PET-OMat-S (machine-learned potential) gives NaCaSeCl (#160) an elastic constant C44 of 7.32 GPa, a Poisson's ratio (Hill average) of 0.301, a longitudinal speed of sound in a polycrystal of 3.783 km/s, a transverse speed of sound in a polycrystal of 2.019 km/s and an elastic Debye temperature of 226.0 K.